Calculated properties

crystal, space group, method, mean distance from the As site to its 4 nearest neighbours [Å]
PdAs2, C2/c, PBEsol, 2.447
InGaAlAs3, Cm, PBE, 2.550
In3Ga2AlAs6, Cm, r2SCAN, 2.552
In2GaAl3As6, Cm, PBE, 2.549